DFT results

HSE06-D3(BJ)//r2SCAN+rVV10 run on amorphous Si3N4 surface with 4.3 NH2 nm⁻² and 4.3 NH nm⁻², RuO4 adsorbed on a full inhibitor layer of CF3COOH (bound by CF3COOH + NH2* → C2O2F3* + NH3; 3.4 per nm²), less one molecule per cell,, 1.16 nm² surface unit cell (remark: not checked against measurements; one patch of a glass that a learned potential made; the slab has a lower form) finished: molecular adsorption energy (negative if bound) = -0.60 eV
r2SCAN+rVV10 run on clean (111) surface of platinum, MoCl5 adsorbed on a full inhibitor layer of 3-hexyne (bound by hexyne → C6H9* + ½ H2; 3.0 per nm²), 1.67 nm² surface unit cell (remark: not checked against measurements; the adsorbed precursor is ionized, so this holds only at about one per cell) finished: molecular adsorption energy (negative if bound) = -1.70 eV
r2SCAN+rVV10 run on clean (110) surface of tungsten, HfCl4 adsorbed on a full inhibitor layer of benzaldehyde (bound by benzaldehyde → C7H5O* + ½ H2; 2.0 per nm²), less one molecule per cell,, 1.48 nm² surface unit cell (remark: not checked against measurements) finished: molecular adsorption energy (negative if bound) = -2.98 eV
optB88-vdW//r2SCAN+rVV10 run on bare Ru(0001), tetrakis(tert-butoxo)hafnium adsorbed on a full inhibitor layer of (dimethylamino)trimethylsilane (bound by SiMe3(NMe2) → SiC5H14N* + ½ H2; 1.9 per nm²), 1.57 nm² cell (remark: not checked against measurements) finished: molecular adsorption energy (negative if bound) = -0.79 eV
rev-vdW-DF2//r2SCAN+rVV10 run on amorphous HfO2 film surface with an areal OH density of 6.7/nm², (cyclopentadienyl)tris(dimethylamido)hafnium adsorbed on a full inhibitor layer of butanethiol (bound by BuSH + OH* → C4H9S* + H2O; 3.3 per nm²), less one molecule per cell,, 1.19 nm² surface unit cell (remark: not checked against measurements; one patch of a glass that a learned potential made) finished: molecular adsorption energy (negative if bound) = -0.75 eV
optB88-vdW//r2SCAN+rVV10 run on amorphous Al2O3 film surface with an areal OH density of 7.2/nm², HfCl4 adsorbed on a full inhibitor layer of (dimethylamino)trimethylsilane (bound by SiMe3(NMe2) + H* → SiC3H9* + C2H7N; 2.7 per nm²), 1.11 nm² surface unit cell (remark: not checked against measurements; one patch of a glass that a learned potential made; the slab has a lower form) finished: molecular adsorption energy (negative if bound) = -0.80 eV
r2SCAN+rVV10 run on amorphous TiO2 with 4.1 OH per nm², HfCl4 adsorbed on a full inhibitor layer of pyridine (bound by pyridine + H* → C5H6N*; 1.4 per nm²), less one molecule per cell,, 1.46 nm² cell (remark: not checked against measurements; one patch of a glass that a learned potential made) finished: molecular adsorption energy (negative if bound) = -2.40 eV
RPBE//r2SCAN+rVV10 run on clean (110) surface of molybdenum, H2 adsorbed on a full inhibitor layer of benzaldehyde (bound by benzaldehyde → C7H5O* + ½ H2; 2.0 per nm²), 1.54 nm² surface unit cell (remark: r2SCAN+rVV10 missed its lab check on layers' densities and losses) finished: molecular adsorption energy (negative if bound) = 0.11 eV